bixbyite La₂O₃; r2SCAN; modulus of elasticity in shear: 43 GPa; modulus of elasticity: 114 GPa
W3C2 in P63/mmc; r2SCAN; volume: 11.7 Å³/atom
zinc tin antimonide ZnSn₂Sb₂ in C2/m; r²SCAN+rVV10; formation enthalpy: 0.00 eV atom⁻¹
SnBaSb₂S₆ in R3̄; r2SCAN; volume: 27.2 Å³/atom
strontium bismuth nickel selenide SrBi₂NiSe₅ in P4/mbm; r2SCAN; density ρ: 6.28 g/cm^3; formation energy with respect to competing phases: 226 meV/atom; cohesive energy (E_coh): 3.25 eV atom⁻¹; DOS at E_F: 0.60 per eV per atom
Co₄CN₅ in P4̄m2; r2SCAN; modulus of elasticity in shear: 31 GPa; modulus of elasticity: 87 GPa
lanthanum yttrium oxide La₄Y₂O₉ in C2/m; r²SCANh; formation enthalpy: -3.75 eV atom⁻¹
barium lanthanum tin nitride BaLaSn₂N₃ in R3̄m; r2SCAN; formation enthalpy: -0.46 eV atom⁻¹
Co2PdZn2 in P41212; r2SCAN; density ρ: 9.25 g/cm^3; formation energy with respect to competing phases: 127 meV/atom; cohesive energy (E_coh): 3.44 eV atom⁻¹; DOS at E_F: 0.66 per eV per atom
zirconium tantalum nitride ZrTaN₃ in P6/mmm; r2SCAN; volume: 15.1 Å³/atom
Fe₂BNS₂ in Pma2; PBEsol; volume: 14.4 Å³/atom
magnesium cobalt telluride MgCoTe₃ in P2₁; r²SCAN+rVV10; formation enthalpy: -0.47 eV atom⁻¹
bismuth niobium oxide BiNbO₄ in C222₁; r2SCAN; calculated bandgap: 3.75 eV; vs observed: BiNbO4 (phase not stated): band gap = 3.5 eV
gallium sulfide Ga₃S₄ in R3̄m; r²SCAN+rVV10; density ρ: 4.33 g/cm^3; formation energy with respect to competing phases: 145 meV/atom; cohesive energy (E_coh): 3.72 eV atom⁻¹; DOS at E_F: 0.14 per eV per atom
AuCr2SbO4 in P3; r²SCAN+U+rVV10; volume: 13.7 Å³/atom
zirconium tin selenide ZrSn₂Se₆ in C2/m; r²SCAN+rVV10; volume: 26.3 Å³/atom